cubic ZnSe(100) covered by cubic PdCu3(100); r2SCAN+rVV10; shortest distance across the interface: 2.38 Å; interfacial dipole: -1.55 eV
tetragonal AlInP2(112) [zincblende (110)]/hexagonal ZnO(11-20) heterointerface; r2SCAN+rVV10 with HSE06 band edges; valence band offset Ev(AlInP2) − Ev(ZnO): 1.54 eV; conduction band offset Ec(AlInP2) − Ec(ZnO): 1.21 eV
film of tetragonal Sn(100) on tetragonal AlInP2(100) [zincblende (110)]; r2SCAN+rVV10 with HSE06 band edges (remark: this method failed a lab check: a barrier's change between two metals on one substrate); barrier height ΦBn: 1.04 eV; barrier height ΦBp: 1.15 eV
ZrSi on Si(111), with segregated Se; DFT-r2SCAN; interfacial energy: 0.65 J/m^2
MgAg/InGaAs2(001) stack; r2SCAN with HSE06 band edges (remark: this method failed its lab check); barrier height ΦBn: -0.23 eV; barrier height ΦBp: 0.75 eV
KTa0.25Nb0.75O3/BaHf0.25Ti0.75O3 on BaHf0.25Ti0.75O3(001); a dielectric-dependent hybrid + SOC; valence band offset Ev(KTa0.25Nb0.75O3) − Ev(BaHf0.25Ti0.75O3): 0.046 eV; calculated energy gap of KTa0.25Nb0.75O3: 2.931 eV; calculated energy gap of BaHf0.25Ti0.75O3: 3.423 eV
Pnma Ni2Si(100) on F-43m AlAs(100); r2SCAN+rVV10 with HSE06 band edges (remark: this method failed a lab check: a barrier's change between two metals on one substrate); barrier height ΦBn: 1.07 eV; barrier height ΦBp: 0.91 eV
S substituting for P at the Au(001)/InP(001) interface, 1.43 x 10^14 cm^-2; DFT-r2SCAN (remark: a lone dopant may differ; an idealized interface; this method failed its lab check on Si and Ge); change in n-type Schottky barrier height (doped − undoped): -0.30 eV